Computed values

According to r²SCAN, chalcopyrite InAlAs2 (I-42d) has a net spin moment of 0.00 μB per atom.

At the r2SCAN+D4 level, Bi2Se3 (P2_1/c, no. 14) shows a net spin moment of 0.00 μB per atom.

According to r²SCAN, Fr2PtSb2 (Cmcm, no. 63) has a net spin moment of 0.00 μB per atom.

At the r2SCAN+rVV10 level, Cs2KMg3P3 (P4/nmm, no. 129) shows a net spin moment of 0.00 μB per atom.

At the r²SCAN level, GeNbO (P2_1, no. 4) shows a net spin moment of 0.00 μB per atom.

According to r2SCAN+rVV10, Bi2Ga4O8(O2) (P2_1/c, no. 14) has a net spin moment of 0.00 μB per atom.

According to revTPSS, VFeRhGa (F-43m, no. 216) has a net spin moment of 0.00 μB per atom.

At the r2SCAN+rVV10 level, Cu3Sb2 (I4/mmm, no. 139) shows a net spin moment of 0.00 μB per atom.

At the r2SCAN+rVV10 level, Y2ZrGeTe6 (P-1, no. 2) shows a net spin moment of 0.00 μB per atom.

At the r²SCAN level, YCrMoN4 (Imm2) shows a net spin moment of 0.00 μB per atom.

At the r²SCAN level, Ni2AlB3 (P6_3/mmc, no. 194) shows a net spin moment of 0.00 μB per atom.

According to r²SCAN, Ti15CrAl16 (P4/mmm) has a net spin moment of 0.02 μB per atom.

According to r2SCAN+rVV10, NaTaWN4 (Pmn21) has a net spin moment of 0.00 μB per atom.

At the r²SCAN level, La12Ni6Ru (Im-3, no. 204) shows a net spin moment of 0.00 μB per atom.

At the r2SCAN+rVV10 level, WNi3P4 (C2/m, no. 12) shows a net spin moment of 0.00 μB per atom.

According to r²SCAN, Al2C (R-3m) has a net spin moment of 0.00 μB per atom.

At the r2SCAN+U level, FeZrO4 (I4/mcm, no. 140) shows a net spin moment of 0.00 μB per atom.

According to r²SCAN, Hf3Nb2Ge3 (P63/mcm) has a net spin moment of 0.00 μB per atom.

According to r2SCAN+rVV10, Nb2MoO6 (C2, no. 5) (remark: the magnetic order is undecided) has a net spin moment of 0.15 μB per atom.

At the r²SCAN level, BaFe12O19 (P63mc) shows a net spin moment of 0.62 μB per atom. In the lab, BaFe12O19 (M-type hexagonal ferrite (magnetoplumbite), P63/mmc) shows a saturation moment per atom of 0.625 μB (0 K).

At the r2SCAN+rVV10 level, Li5BiO (Pna2_1, no. 33) shows a net spin moment of 0.00 μB per atom.

At the r2SCAN+rVV10 level, NiCrF6 (R-3, no. 148) shows a net spin moment of 0.00 μB per atom.

At the r2SCAN+rVV10 level, PdHf2O6 (Pca21) shows a net spin moment of 0.00 μB per atom.

According to r²SCAN, RuIrO3 (Pm, no. 6) has a net spin moment of 0.05 μB per atom.

According to HSE06+D3, Ti8OsCu2Te (P2/c) has a net spin moment of 0.00 μB per atom.

According to r²SCAN, Rh3CuAl4 (P4/mmm, no. 123) has a net spin moment of 0.00 μB per atom.

According to r²SCAN, Cu3GaO6 (P2_1/c, no. 14) has a net spin moment of 0.00 μB per atom.

At the r²SCAN level, SrW5Si3 (Imma, no. 74) shows a net spin moment of 0.00 μB per atom.

According to r²SCAN, Sr2AlIrS5 (Pnma, no. 62) has a net spin moment of 0.00 μB per atom.

At the r2SCAN+U level, Y2Cu2O5 (Pna2_1, no. 33) (remark: the magnetic order is undecided) shows a net spin moment of 0.00 μB per atom.

According to r²SCAN, Zn2MoO5 (C2/m, no. 12) has a net spin moment of 0.00 μB per atom.

At the r2SCAN+rVV10 level, HgWI6 (P-3, no. 147) shows a net spin moment of 0.00 μB per atom.